{"formula": "ScInN2", "sg": "R-3m", "xc": "r2SCAN", "magnetic moment [μB per atom]": 0.00}
{"formula": "Ba3LaCuAs4", "sg": "Cm", "xc": "r2SCAN", "magnetic moment [μB per atom]": 0.00}
{"formula": "NiPtS2", "sg": "Pmna", "xc": "r2SCAN+rVV10", "magnetic moment [μB per atom]": 0.00}
{"formula": "YV5Co3", "sg": "P-3m1", "xc": "r2SCAN", "remark": "the magnetic order is undecided", "magnetic moment [μB per atom]": 0.30}